{"formula": "amorphous InGaZnO4 quenched at 3 K/ps", "case": "In atom (bonded to 6 O; 3.63 Å from the defect) at an O vacancy holding one H (charge -1; as H on metal; the missing O was bonded to 1 In, 1 Ga and 2 Zn; nearest metals Ga at 1.7 Å, Zn at 1.9 Å, In at 2.4 Å, Zn at 2.5 Å and Ga at 3.5 Å)", "xc": "HSE06 on r2SCAN geometries", "remark": "such values missed their lab check, which had only other elements; a learned potential made the glass; it may ionize in a larger cell; metals trap two of the electrons, and in HSE06 such forms are almost never as stable as charge +1", "quadrupole coupling C_Q of ¹¹⁵In [MHz]": -171}
{"formula": "amorphous oxide with a metal composition of In:Ga:Zn = 10:1:1", "case": "In atom (bonded to 6 O; 3.79 Å from the defect) at an O vacancy holding one H (charge -1; as H on metal; the missing O was bonded to 3 In; nearest metals In at 2.1 Å, In at 2.2 Å, In at 2.3 Å, In at 2.6 Å and In at 3.6 Å)", "xc": "HSE06 on r2SCAN geometries", "remark": "such values missed their lab check, which had only other elements; a learned potential made the glass; it may ionize in a larger cell; metals trap two of the electrons, and in HSE06 such forms are almost never as stable as charge +1", "quadrupole coupling C_Q of ¹¹⁵In [MHz]": -336}